Calculated properties

rVV10 run on Zr4S2Se3Te3 (space group P3m1, No. 156), V_Zr^0 defect (site 1 of 4), 48-atom cell, chemical potentials of the pure elements finished: formation enthalpy = 4.03 eV
r²SCAN run on BAl3Sb2As2 (space group Amm2, No. 38) finished: lattice constant a = 4.030 Å, b-axis length = 8.067 Å, cell parameter along the c axis = 11.53 Å, theoretical density = 4.298 g/cm³, average distance from each atom to its closest neighbor = 2.379 Å, Al–neighbour distance averaged over the 4 closest atoms = 2.543 Å
PBE run on CsAuIBr2 (space group Fmmm, No. 69) finished: theoretical density = 5.135 g/cm³, average distance from each atom to its closest neighbor = 2.878 Å, lattice constant a = 11.48 Å, b-axis length = 11.69 Å, cell parameter along the c axis = 11.89 Å
SCAN run on 3R-MoSSe (space group R3m, No. 160) finished: calculated Eg (direct) = 1.763 eV
PET-MAD-S 1.6 (machine-learned potential) run on W2MoS5Se, neutral W vacancy (next to 5 S and 1 Se) in a sheet, 27-atom cell, from the pure elements finished: formation enthalpy = 5.57 eV
r²SCAN run on ZrN (zirconium mononitride) (space group P63/mmc, No. 194) finished: density of states within about 0.2 eV of the Fermi energy = 0.320 states/eV per atom, average band velocity magnitude at EF = 4.966 10⁵ m/s
PBE run on TaMo (space group Cmmm), (100) surface, 8.0 Å film finished: density of states within about 0.2 eV of the Fermi energy = 1.099 states/eV per atom
LDA run on GaTeCl (space group Pnnm, No. 58) finished: hole effective mass mh* harmonically averaged over directions = 0.353 m₀